{"compound": "Si", "system": "C-F pair (C_i–F_i), charge 0, spin 1/2, about Cs symmetry, nucleus: Si with 1 C at 1.87 Å and 3 Si at 2.32 to 2.47 Å, 1.87 Å from the atom with the most spin", "method": "HSE", "remark": "sensitive to the k-mesh; the isotropic part lacks core polarization", "isotropic ²⁹Si hyperfine coupling a [MHz]": 30.3, "axial ²⁹Si hyperfine coupling b (A∥ = a + 2b) [MHz]": 0.54}